DFT results

Calculations on Ba2O6PbZr (space group Fm-3m) with DFT-r2SCAN yield a mean electron effective mass of 0.37 electron masses.
Calculations on AgBrIK (space group R3m) (at 1.5 GPa) with DFT-PBE yield a lattice constant a of 4.498 Å, a lattice constant c of 21.59 Å, a density of 4.660 g/cm³, a mean distance to the nearest neighbour of 3.048 Å, a shortest distance from I to its first shell of neighbours of 2.981 Å and a longest distance from I to its first shell of neighbours of 2.981 Å.
With r2SCAN+rVV10, we obtain for WSnTe4 (space group P3m1) a density of states within about 0.2 eV of the Fermi level of 0.430 states/eV per atom.
With MACE-MPA-0 (machine-learned potential), we obtain for AlLa2LuO6 (space group R3) a volume of 14.0 Å³ per atom.
Calculations on SrAgNiP2 (space group I-4m2) with DFT-PBEsol yield a density of 6.204 g/cm³, a mean distance to the nearest neighbour of 2.529 Å, a lattice constant a of 4.143 Å, a lattice constant c of 9.860 Å and a mean distance from the Sr site to its 16 nearest neighbours of 3.183 Å.
With DFT (LDA), we obtain for Ge3Si3Sn2 (space group Pm) a formation energy of 0.08 eV per atom.
With GFN1-xTB (tight binding), we obtain for CuAu-ordered AlAs2Ga (space group P-4m2) (-1.5% biaxial strain in the (001) plane) an energy relative to the unstrained cell of 2.771 meV/atom and a mean in-plane stress, positive in tension of -1.322 GPa.
With DFT-PBEsol, we obtain for a free-standing 2D crystal of BiSbSeTe2 (+3.2% uniaxial strain in its plane, at right angles to a shortest lattice vector, other dimensions held) an ionization potential of 5.36 eV.